Simulation summary

| compound | space group | case | method | result | measured |
|---|---|---|---|---|---|
| In3GaSbP3 | #160 | -0.5% biaxial strain parallel to (0001) | LDA | lattice constant a 8.258 Å; lattice constant c 10.27 Å; density 5.165 g/cm³; mean distance to the nearest neighbour 2.466 Å; shortest distance from Sb to its first shell of neighbours 2.574 Å; longest distance from Sb to its first shell of neighbours 2.700 Å | - |
| In3PAs2 | P3m1 | - | PBE | lattice constant a 4.321 Å; lattice constant c 10.59 Å; density 5.091 g/cm³; mean distance to the nearest neighbour 2.629 Å | - |
| ordered PbS0.5Se0.5 | #166 | - | PBEsol | lattice constant a 4.241 Å; lattice constant c 20.77 Å; density 8.091 g/cm³; mean distance to the nearest neighbour 2.980 Å; shortest distance from Se to its first shell of neighbours 3.038 Å; longest distance from Se to its first shell of neighbours 3.038 Å | - |
| AgMnTiO4 | #62 | - | PBE+U | lattice constant a 9.657 Å; lattice constant b 6.666 Å; lattice constant c 5.416 Å | - |
| WTiO4 | #65 | at 2.5 GPa | PBEsol | lattice constant a 6.611 Å; lattice constant b 6.836 Å; lattice constant c 2.831 Å; density 7.675 g/cm³; mean distance to the nearest neighbour 1.964 Å; shortest distance from Ti to its first shell of neighbours 1.959 Å | - |
| MgCd2Zn2Te5 | #44 | - | PBEsol | lattice constant a 4.447 Å; lattice constant b 4.453 Å; lattice constant c 31.76 Å; density 5.375 g/cm³; mean distance to the nearest neighbour 2.705 Å; shortest distance from Mg to its first shell of neighbours 2.768 Å | - |
| BaCaHf2O6 | #6 | +0.75% strain applied along the [010] axis | PBEsol | lattice constant a 4.154 Å; lattice constant b 5.862 Å; lattice constant c 5.804 Å; density 7.407 g/cm³; mean distance to the nearest neighbour 2.147 Å; shortest distance from Ba to its first shell of neighbours 2.813 Å | - |
| IrAgCd4In2 | #160 | - | PBEsol | lattice constant a 4.755 Å; lattice constant c 23.29 Å; density 10.70 g/cm³; mean distance to the nearest neighbour 2.846 Å | - |
| TaPF | #156 | -1% strain applied along the [1-100] axis | PBE+D3(BJ) | lattice constant a 3.215 Å; lattice constant c 5.473 Å; density 7.782 g/cm³; mean distance to the nearest neighbour 2.322 Å; shortest distance from P to its first shell of neighbours 2.432 Å; longest distance from P to its first shell of neighbours 2.432 Å | - |
| Pt2NiPdGe2Si2 | Pm | - | PBEsol | lattice constant a 5.491 Å; lattice constant b 3.554 Å; lattice constant c 6.049 Å; density 10.64 g/cm³; mean distance to the nearest neighbour 2.401 Å; β of the conventional cell 90.10 ° | - |
| ordered Ga0.5Al1.5O3 | #146 | +0.75% biaxial strain parallel to (11-20) | PBEsol | lattice constant a 4.854 Å; lattice constant c 13.22 Å; density 4.584 g/cm³; mean distance to the nearest neighbour 1.876 Å; shortest distance from Al to its first shell of neighbours 1.866 Å; longest distance from Al to its first shell of neighbours 2.001 Å | - |
| defect chalcopyrite CdGa2Se4 | I-4 | - | r2SCAN | lattice constant a 5.814 Å; lattice constant c 10.81 Å; density 5.158 g/cm³; mean distance to the nearest neighbour 2.455 Å; shortest distance from Ga to its first shell of neighbours 2.421 Å; longest distance from Ga to its first shell of neighbours 2.423 Å | a = 5.743, c = 10.73 Å (defect chalcopyrite, 298 K), density 5.32 g/cm³ (defect chalcopyrite) |